Within r²SCAN+rVV10, Ni$_{2}$CrS$_{4}$ (Imma) is found to have a mass of Mg taken up in step 1 relative to initial sample mass of 4.1 %.

Within DFT-r2SCAN, MgNiSi2 (P21/m) is found to have a mass of Mg taken up in step 1 relative to initial sample mass of 34.9 %.

Within r²SCAN+rVV10, Zr2Ge2SbTe (P4mm) is found to have a mass of Mg taken up in step 1 relative to initial sample mass of 4.2 %.

LaPt$_{2}$Al$_{5}$ (Immm) was studied in DFT-r2SCAN, where its mass of Mg taken up in step 1 relative to initial sample mass equals 2.1 %.

Within r²SCAN+rVV10, Dy3FeGe3 (C2/m) is found to have a mass of Mg taken up in step 1 relative to initial sample mass of 4.8 %.

Within DFT-r2SCAN, Zr$_{3}$TiN (C2/m) is found to have a mass of Mg taken up in step 1 relative to initial sample mass of 10.9 %.

Within DFT-r2SCAN, PrPd2As2 (I4/mmm) is found to have a mass of Mg taken up in step 1 relative to initial sample mass of 2.4 %.

Within DFT-r2SCAN, Sc$_{6}$Co$_{2}$Si (P-62m) is found to have a mass of Mg taken up in step 1 relative to initial sample mass of 5.8 %.

La5Os2O12 (C2/m) was studied in DFT-r2SCAN, where its mass of Mg taken up in step 1 relative to initial sample mass equals 0.8 %.

Within DFT-r2SCAN, UCuAs2 (P4/nmm) is found to have a mass of Mg taken up in step 1 relative to initial sample mass of 8.1 %.

Lu$_{2}$Se (P6$_{3}$/mmc) was studied in DFT-r2SCAN, where its mass of Mg taken up in step 1 relative to initial sample mass equals 6.6 %.

TiNi4P2 (P42/mnm) was studied in DFT-r2SCAN, where its mass of Mg taken up in step 1 relative to initial sample mass equals 2.5 %.